compound & symmetry & theory & magnetization M [μ_B/atom] \\
\hline
AlBiTa6 & F4_132 & DFT-r2SCAN & 0.00 \\
ZnBe5N4 & P3m1 & DFT-r2SCAN & 0.00 \\